First-principles data

We ran RPBE on r2SCAN geometries on a silver substitutional on silicon in RhSi (Pnma) (element-rich limits at μi = μi(pure element) or where a vacancy formation energy reaches zero, other compounds neglected) (remark: not checked against measurements) and found that its Ag impurity formation energy in the Rh-rich limit, referenced to bulk Ag is 1.70 eV and its Ag impurity formation energy in the Si-rich limit, referenced to bulk Ag is 3.28 eV. We ran r2SCAN+rVV10 on rescaled r2SCAN geometries on Cl trapped at a vacancy of N in HfN (Fm-3m) (Cl next to 6 Hf and 12 N, including the vacancy's formation, Cl taken from Cl2 gas, removed N referred to the pure element) (remark: not checked against measurements) and found that its energy of solution ΔE_sol (ZPE not included) is 5.41 eV and its ZPE-corrected solution energy (ZPE from r2SCAN) is 5.46 eV. When an extra Y atom in hydrogenated amorphous silicon carbonitride (SiCN:H) with 21% H (charge 0, mean over cells' lowest sites) is calculated with DD-PBE0 on r2SCAN geometries (remark: not checked against measurements; the glass is a bond-switching model; the guest binds to a flaw of the glass in some cells; the glass settled further in some cells), the solution energy relative to a free yttrium atom is -5.23 eV. When an added germanium atom in amorphous SiOₓ at x = 1.5 (charge state 0, ground-state site in each structural model, averaged over models) is calculated with r2SCAN+rVV10 on r2SCAN geometries (remark: not checked against measurements; the glass is a bond-switching model), the E_sol vs. bulk Ge is 1.86 eV and the solution energy relative to a free germanium atom is -2.20 eV. We ran PBEsol on r2SCAN geometries on a rhodium substitutional on molybdenum in Mo₂C (Pbcn) (element-rich limits at μi = μi(pure element) or where a vacancy formation energy reaches zero, other compounds neglected) (remark: not checked against measurements) and found that its Rh impurity formation energy in the Mo-rich limit, referenced to bulk Rh is 0.99 eV and its Rh impurity formation energy in the C-rich limit, referenced to bulk Rh is 0.68 eV. We ran PBE0-D3(BJ) on r2SCAN+rVV10 geometries on one Kr atom in amorphous phase of Nb₂O₅ (lowest-energy solute site in one amorphous cell, centred 2.92 Å from the nearest atom of the solute-free host, minimum solute–host separation r(Kr–O) = 3.17 Å) (remark: not checked against measurements; a learned potential made the glass; bonds of the glass change) and found that its incorporation energy relative to the isolated gas species (negative if bound) is -0.23 eV. We ran r2SCAN on an extra Ca atom in amorphous SiOCN with 11% H (charge 0, mean over cells' lowest sites) (remark: not checked against measurements; the glass is a bond-switching model) and found that its E_sol vs. bulk Ca is -1.70 eV and its solution energy relative to a free calcium atom is -3.80 eV. When a calcium substitutional on tungsten in W₂C (P3̄1m) is calculated with RPBE on r2SCAN geometries (remark: not checked against measurements), the Ca impurity formation energy, referenced to bulk Ca and bulk W is 1.29 eV. When V on Ti's site in TiN (Fm-3m) (rich limits set by the pure elements or spontaneous vacancies, ignoring other compounds) is calculated with optB86b-vdW on r2SCAN geometries (remark: not checked against measurements), the V impurity formation energy in the Ti-rich limit, referenced to bulk V is 0.55 eV and the V impurity formation energy in the N-rich limit, referenced to bulk V is -1.97 eV. When a lithium substitutional on silicon in TiSi₂ (Cmcm) (most favorable crystallographically distinct site) is calculated with PBEsol on r2SCAN geometries (remark: not checked against measurements), the Li impurity formation energy, referenced to bulk Li and bulk Si is 0.37 eV. When Sn on Ni's site in Ni3Si (Pm-3m) is calculated with PBEsol on r2SCAN geometries (remark: not checked against measurements), the Sn impurity formation energy, referenced to bulk Sn and bulk Ni is 1.89 eV. We ran DD-PBE0 on r2SCAN geometries on tungsten interstitial in amorphous GeSe (net charge +3, Fermi energy at midgap, cell average over ground-state sites) (remark: not checked against measurements; a learned potential made the glass) and found that its solution energy relative to a free tungsten atom is -6.23 eV. We ran RPBE on r2SCAN geometries on K on Nb's site in Nb2N (P-31m) (remark: not checked against measurements) and found that its K impurity formation energy, referenced to bulk K and bulk Nb is 5.44 eV. When a rhenium substitutional on titanium in TiC (Fm3̄m) is calculated with optB86b-vdW on r2SCAN geometries (remark: not checked against measurements), the Re impurity formation energy, referenced to bulk Re and bulk Ti is 1.87 eV. We ran PBEsol on rescaled r2SCAN geometries on a nitrogen interstitial defect in NbC (Fm3̄m) (preferred site, N chemical potential from N₂(g)) (remark: not checked against measurements; the defect's cell may have distorted, which slightly raises its energy) and found that its energy of solution ΔE_sol (ZPE not included) is 3.54 eV and its ZPE-corrected solution energy (ZPE from r2SCAN) is 3.54 eV. When Pd on Al's site in RhAl (Pm-3m) is calculated with r2SCAN (remark: not checked against measurements; may not be converged with the cell's size), the Pd impurity formation energy, referenced to bulk Pd and bulk Al is 2.04 eV.